Calculated properties

| Formula | Symmetry | Case | Method | Remark | Electron band mass [m_e] |
|---|---|---|---|---|---|
| C28H12F4N4O2S2 | P-1 | at 1 GPa | r2SCAN+D3(BJ) | doubtful: two programs disagree under rVV10 | 1.57 |
| C8H18N2Te4 | C2/m | - | rev-vdW-DF2 | - | 1.31 |
| CHCl3 | P63 | at 8 GPa | LDA | - | 1.04 |
| SrZrSe3 | Pnma | +1% uniaxial strain along [001], other dimensions held | PBEsol | doubtful: the gap is so narrow that the bands may be inverted | 0.45 |
| Ca2Sr2Sb2Se | I4/mmm | - | r2SCAN | - | 0.30 |
| ordered Ta1.5Nb0.5O5 | Cm | +1.6% biaxial strain in the (001) plane | PBEsol | doubtful | 0.41 |
| carbon dioxide (CO2) | Pnma | - | MVS | - | 0.76 |
| Mg3STe2 | Imm2 | - | LDA | - | 0.19 |
| Pb2SeS | P-4m2 | - | SCAN+rVV10 | - | 0.43 |
| IrTeBr | P3m1 | - | vdW-DF | - | 1.20 |
| tetragonal BiOBr | P4/nmm | -3% biaxial strain in the (001) plane | r2SCAN+D3(BJ) | doubtful: two programs disagree under rev-vdW-DF2 | 0.37 |
| SiHBr3 | P63 | - | HSE06+D3(BJ) | - | 0.85 |
| C2H4N2O2 | P21/c | at 1.5 GPa | HLE17 | - | 1.91 |
| ilmenite-type MgGeO3 | R-3 | - | mBJ | - | 0.43 |
| AlInMgTe4 | I-4 | - | LDA | - | 0.38 |
| lithium aluminum disulfide (LiAlS2) | I-42d | - | r2SCAN | - | 0.43 |
| carbon ditelluride (CTe2) | P42/mnm | - | r2SCAN-L | doubtful | 0.90 |
| C4H9Cl2F3O3PTeSb | P21/c | - | HISS+SOC | - | 1.31 |
| vacancy-ordered double perovskite cesium tellurium bromide | Fm-3m | -0.75% uniaxial strain along [001] | r2SCAN | - | 0.45 |
| BeLi2SiTe4 | P1 | +4.5% biaxial strain in the (001) plane | HSE06 | doubtful | 0.62 |
| Ga7N2P5 | I-4m2 | - | r2SCAN | - | 0.13 |
| MgK2SiTeSe3 | Cm | - | PBEsol+SOC | - | 0.48 |
| Mg2GeO4 | I4/mmm | at 16 GPa | mTASK | - | 0.38 |
| indium(III) iodide (InI3) | - | freestanding sheet | GLLB-SC | - | 1.45 |
| Pb2HfZrO6 | Fm-3m | on the lattice of Pb2HfTiO6 | HISS | - | 0.28 |
| CoAsO4 | Pnc2 | - | PBEsol | doubtful: the gap is so narrow that the bands may be inverted | 1.22 |
| V2MgO5 | Cmcm | at 6 GPa | r2SCAN | - | 2.55 |
| ZrAl2CaO6 | R32 | - | r2SCAN+rVV10 | - | 1.40 |
| C12H14N4O2 | P21/c | at 1.5 GPa | r2SCAN+D3(BJ) | - | 2.28 |
| chalcopyrite magnesium silicon phosphide | - | -0.5% uniaxial strain along [100] | PBEsol | - | 0.34 |
| SrCaS2O8 | R-3 | - | WC | - | 0.50 |
| MgK4AsP | R3m | - | PBEsol | - | 0.20 |